{"formula": "rearranged model of F-containing a-HfO2 with O replaced at an areal density of 5.0 nm⁻² by 2 F per O", "case": "periodic surface cell, 1.20 nm² in area", "xc": "rev-vdW-DF2//r2SCAN+rVV10", "remark": "a rebuilt layer, which a real surface needn't reach; one patch of a glass that a learned potential made", "surface-modification-induced change in vacuum level relative to the electrostatic potential at the slab center [eV]": 0.69}
{"formula": "Si(110):H (one H atop each top-layer Si atom) at an added H coverage of 6.4 per nm²", "case": "periodic surface cell, 1.25 nm² in area", "xc": "r2SCAN+rVV10", "remark": "a rebuilt layer, which a real surface needn't reach; this method missed its lab check on level shifts", "surface-modification-induced change in vacuum level relative to the electrostatic potential at the slab center [eV]": 0.03}
{"formula": "F-exchanged hydroxylated wurtzite ZnO(0001) (initially 5.6 bridging OH per nm², 0.9 OH per nm² converted to F)", "case": "periodic surface cell, 1.08 nm² in area", "xc": "HSE06//r2SCAN+rVV10", "remark": "the polar slab has an unscreened field", "surface-modification-induced change in vacuum level relative to the electrostatic potential at the slab center [eV]": 0.47}
{"formula": "initially bare Si0.5Ge0.5(100), with buckled dimers (p(2×2)), after adsorbing 4.9 HF per nm²", "case": "periodic surface cell, 1.23 nm² in area", "xc": "HSE06//r2SCAN+rVV10", "remark": "a rebuilt layer, which a real surface needn't reach; one random arrangement of the alloy; r2SCAN+rVV10 missed its lab check on level shifts", "surface-modification-induced change in vacuum level relative to the electrostatic potential at the slab center [eV]": 0.51}